Simulation summary

Cu₂Ag₃In₄ (C2/m) by DFT (r2SCAN) → cell volume per atom 19.7 Å³/atom